Mg2In2Se5 (space group P-3m1) by r²SCAN+rVV10 => work function difference ΔΦ between the two faces of a free-standing layer 0.00 eV
Bi3AsS6 (space group P21/m) by r²SCAN+rVV10 => work function difference ΔΦ between the two faces of a free-standing layer 0.00 eV